Calculated properties

1. indium gallium zinc oxide (P2/m), hafnium-for-indium substitution adjacent to the oxygen self-interstitial (Hf_In–O_i), Ga and Zn ordered in rows, charge +1, on the In site with 6 O at 2.17 to 2.23 Å and the O site with 1 Ga at 1.94 Å and 3 In at 2.21 to 2.23 Å, atom: O with 1 O at 1.46 Å, 1 Ga at 1.98 Å and 1 Hf at 2.19 Å, part of the defect: r2SCAN ground-state partial charge on oxygen from Bader analysis -0.70 e
2. Si3N4 (amorphous, 4.3 NH2 + 4.3 NH per nm²), F atom (in F5Mo; bonded to Mo; F-Mo 1.92 Å) of reacted MoF6 (split into F5Mo (on N) and F (on Si)), coverage 0.86 per nm²: PBEsol ΔSCF on r²SCAN+rVV10 geometries (remark: not checked against measurements; one small patch, and a learned potential made the glass; the surface is metastable, as it has a lower form; other products may be lower; less sure, as electrons probably drifted into a level that the hole pulls down) F 1s binding energy shift relative to F bonded to Mo in gas-phase MoF6 -5.60 eV
3. gaseous BCl⁺, doublet, cation of: boron monochloride: ωB97X-D3(BJ) net atomic charge of boron in the Hirshfeld scheme 0.64 e, net atomic charge of chlorine in the Hirshfeld scheme 0.36 e, Hirshfeld spin density on B 0.94, Hirshfeld spin density on Cl 0.06
4. third intermediate in the aqueous cleavage of the Hf-N bond of Hf(NH2)3-NHHf(NH2)3 (a cluster model of a nitrogen-rich nitride of Hf) by HF2⁻, 3 further explicit waters, etchant at 1 mol/L, a path on which the metal first binds the new group; at this point: with the bond whole and a new group other than water on the metal: ωB97M-V/SMD//B3LYP-D4 WBI(Hf–N_leaving) 0.47, net atomic charge of the hafnium centre from intrinsic atomic orbitals 1.58 e, partial charge on the leaving nitrogen from intrinsic atomic orbital analysis -0.94 e
5. a-In–Ga–Zn–O with cation ratio In:Ga:Zn = 1:4:1, O atom (bonded to 1 In, 2 Ga and 1 Zn at 1.89 to 2.43 Å), defect-free, quenched sample 2: HSE06 on r²SCAN geometries (remark: such values missed their lab check; a learned potential made the glass) ¹⁷O quadrupolar coupling constant C_Q 5.27 MHz
6. gaseous triisopropoxyborane (B(OiPr)3), C atom (bonded to 3 H and C; one of 6 alike), isolated molecule: RPBE ΔSCF on r²SCAN+rVV10 geometries C 1s core ionization energy (vacuum-level reference, calibrated using one measured peak) 290.25 eV, C 1s core-level shift with respect to C bound to 4 H atoms in gaseous CH4 -0.59 eV
7. CHCHCHCCCO/Ru(10-11): rev-vdW-DF2 shortest adsorbate-to-substrate C–Ru bond distance 2.06 Å, shortest adsorbate-to-substrate O–Ru bond distance 2.29 Å, internal C-H bond length of the adsorbate 1.14 Å, longest C-C bond length in the adsorbate 1.46 Å, internal C-O bond length of the adsorbate 1.26 Å
8. interstitial H in a stack of monoclinic HfO2(010) between Mo(110) electrodes with 5.6 more O per nm², 1.6 Å from the electrode's outer plane at interface 1, 9.4×10¹³ per cm²: LAK (remark: one site in one model; not checked against measurements) E^f at EF of the metal electrode, vs. H2 molecules -0.48 eV